2H-MoS2 / QSGW with the vertex / fundamental gap from vertex-corrected quasiparticle self-consistent GW 1.38 eV / vertex-corrected QSGW direct band gap 1.96 eV